Computed values

Ag₂HgGeSe₃S [Cm] by r2SCAN+rVV10 → formation energy -0.23 eV/atom
LiZnBeAlS₄ [Pc] by r2SCAN → formation energy -1.27 eV/atom
Li₂HgAl₂S₅ [C222₁] by r2SCAN → formation energy -1.18 eV/atom
Nd₂As₃Se₂ [C2/m] by r2SCAN+rVV10 → formation energy -1.39 eV/atom
Ti₂Pb₂N [P-3m1] by r2SCAN → formation energy -0.77 eV/atom
Mg₁₂Cd₅InSe₆S₁₂ [Cm] by HSEsol → formation energy -1.24 eV/atom
Ni₅AlSiTe₂ [I4mm] by r2SCAN → formation energy -0.33 eV/atom
La₃InSe₆ [Cmc2₁] by r2SCAN+rVV10 → formation energy -1.93 eV/atom
Ti₁₂SiO₄N₁₂ [I-43m] by r2SCAN → formation energy -2.10 eV/atom
Hf₁₆AgC₁₂S₈ [P-3m1] by r2SCAN → formation energy -1.23 eV/atom
MgRe₂Al [P4mm] by r2SCAN → formation energy -0.10 eV/atom
KTi₂NbN₄ [P2₁/m] by r2SCAN → formation energy -1.38 eV/atom